## Pt6 Rh1 Sc1 (space group No. 123)
r²SCAN results
elastic modulus c11: 386 GPa
elastic modulus c12: 135 GPa
elastic modulus c13: 189 GPa
elastic modulus c33: 328 GPa
elastic modulus c44: 107 GPa
elastic modulus c66: 65.9 GPa